Simulation summary

Task: estimate the r²SCAN+rVV10 result for a surface Ir atom (bonded to 9 Ir, and to C of the adsorbate; 1.2 Å below the adsorbate-free surface's top heavy atom) beside intact adsorbed CH3 on O-covered Ir(111) (0.25 ML, fcc sites, 2×2) (adsorption density 0.98 nm⁻²).
Answer: smallest bond length d(Ir–Ir) 2.72 angstrom, longest Ir-Ir bond distance 2.75 angstrom and r(Ir_surf–C_ads) 2.10 angstrom